DFT results

| compound | space group | case | theory | remark | result | experimental value |
|---|---|---|---|---|---|---|
| CsCl-type MnPd | - | biaxially strained by -2% in the (111) plane | SevenNet-l3i5 (machine-learned potential) | not the ground state | strain-induced change in total energy 8.942 meV atom⁻¹; mean in-plane stress (negative in compression) -4.738 GPa | - |
| hexagonal WC | P-6m2 | +1.5% biaxial strain in the (11-20) plane, other dimensions held | PBEsol | - | theoretical VBM–CBM gap 0.00 eV | unstrained WC (P-6m2): band gap 0 eV (a metal, no gap) |
| Bi4As4Se8TeS3 | Pm | - | PET-MAD-S 1.6+D3(BJ) (machine-learned potential) | - | cell volume per atom 26.5 Å3/atom | - |
| cobalt aluminum selenide Co3Al2Se6 | R3 | uud spin arrangement | r2SCAN | - | largest local magnetic moment (spin contribution) 2.322 μB | - |